Calculated properties

When the (100) surface of α-Sr2VO4 (I4/mmm) (5.7 Å film) is calculated with r²SCAN, the average distance from each atom to its closest neighbor is 2.099 angstrom, the z_max − z_min of the slab's atomic positions is 4.002 angstrom and the closest atom–atom distance is 1.848 angstrom. When Cr substituting for Fe in NbFeB4 (P6/mmm) (1 in 4) is calculated with MACE-MPA-0 (machine-learned potential) (remark: doubtful: it relaxed to a cell whose proportions differ from the given one's by over 8%), the ΔE_sub is -0.69 eV. When a tungsten dopant on a palladium site (next to 5 Pd and 5 Ti) in tetragonal Ti-Pd compound Ti3Pd5 (P4/mmm, #123) (1 out of 20) is calculated with HSE (remark: doubtful: it includes the strain energy of another functional's geometry), the ΔE_sub is 3.61 eV. We ran HSE on CePtIn (P-62m) and found that its density of states N(E) averaged over approximately EF ± 0.2 eV is 0.354 states/eV per atom.